## the gas-phase reaction Ga(NHMe)3 → GaH(NHMe)2 + HN=CH2
transition-state theory on ωB97M-V//PBE0-D3(BJ) results
remark: not checked against measurements
log10 of the high-pressure rate constant in s⁻¹ (200 °C): -9.8
log10 of the high-pressure rate constant in s⁻¹ (300 °C): -5.8
log10 of the high-pressure rate constant in s⁻¹ (400 °C): -3.0

## gas-phase reaction Te(OtBu)2 → Te(OH)(OtBu) + Me2C=CH2
transition-state theory on CCSD(T)//PBE0-D3(BJ) results
remark: not checked against measurements
log10 of the high-pressure rate constant in s⁻¹ (200 °C): -10.9
log10 of the high-pressure rate constant in s⁻¹ (300 °C): -6.5
log10 of the high-pressure rate constant in s⁻¹ (400 °C): -3.4

## gas-phase reaction BH2(OiPr) → BH + iPrOH
transition-state theory on ωB97M(2)//PBE0-D3(BJ) results
remark: not checked against measurements; the saddle lies below the separated products
log10 of the high-pressure rate constant in s⁻¹ (200 °C): -37.8
log10 of the high-pressure rate constant in s⁻¹ (300 °C): -28.4
log10 of the high-pressure rate constant in s⁻¹ (400 °C): -22.0

## the gas-phase reaction TeH(OEt) → TeH2 + MeCHO
transition-state theory on ωB97M-V//PBE0-D3(BJ) results
remark: not checked against measurements
log10 of the high-pressure rate constant in s⁻¹ (200 °C): -15.1
log10 of the high-pressure rate constant in s⁻¹ (300 °C): -10.1
log10 of the high-pressure rate constant in s⁻¹ (400 °C): -6.6